r²SCAN run on Gd3CuO6 (P-1) finished: K0 = 138 GPa